First-principles data

When Nb4Te5S3 (Cm) is calculated with r²SCAN+D3(BJ), the ΔEf is -0.78 eV per atom.
We ran HSE06 on Ba2AgCuAs2 (P-6m2) and found that its ΔEf is -0.91 eV per atom.
We ran MACE-MPA-0 (machine-learned potential) on CsKAsH (P3m1) and found that its ΔEf is -0.34 eV per atom.
We ran PET-OMat-S (machine-learned potential) on MgCd2Zn2Te5 (Imm2) and found that its ΔEf is -0.54 eV per atom.
When Hf3PbO8 (I-42m) is calculated with SevenNet-l3i5 (machine-learned potential), the ΔEf is -2.80 eV per atom.
We ran rVV10 on Ca2Al2S2Se3 (P-3m1) and found that its ΔEf is -1.51 eV per atom.
When Y3NbN4 (Cmmm) is calculated with HSE06, the ΔEf is -1.61 eV per atom.
We ran MACE-MPA-0 (machine-learned potential) on Pb4Hg2Se5Te (P-3m1) and found that its ΔEf is -0.39 eV per atom.